r2SCAN+rVV10 gives the band of the antisymmetric Hf-Cl stretch of Cl bonded to Hf (2 modes per cell) at the reacting site after the step O-H* + HfCl4 → O-HfCl3* + HCl on α-quartz SiO2(0001) (9.7 geminal silanols nm⁻²) (1.4 nm² surface cell) (remark: such values missed their lab check in r2SCAN+rVV10; the product may have lower forms; less sure, as it couples to atoms that were held) an intensity-weighted mean harmonic frequency of 368 cm⁻¹ and a harmonic wavenumber with deuterium substituted for hydrogen of 367 cm⁻¹.

DFT-r2SCAN predicts that an O atom (bonded to 3 Ga; 3.96 Å from the defect) at an O vacancy holding one H (charge +1; as H on metal; the missing O was bonded to 3 Ga; nearest metals Ga at 1.7 Å, Ga at 1.9 Å, Ga at 2.8 Å, Ga at 2.9 Å and Ga at 3.2 Å) in non-crystalline Ga2O3 (remark: not checked against measurements; a learned potential made the glass; without the cell's charged background, about 0.2 eV higher per unit of positive charge; with the core hole its sign may differ) has an O 1s binding energy shift without final-state effects, relative to the O average in the defect-free film of 0.55 eV and an initial-state O 1s core-level binding energy shift relative to the same atom in the defect-free structure of 0.09 eV.